DFT results

Within DFT (PBEsol), LaLuV2O8 [P2/c] (2 + 2 superlattice) (remark: doubtful) is found to have a hole eff. mass (directional harmonic avg.) of 5.001 m_e.

Al2SeSBr2 [No. 6] was studied in r2SCAN+D3(BJ) (remark: doubtful), where its hole eff. mass (directional harmonic avg.) equals 1.045 m_e.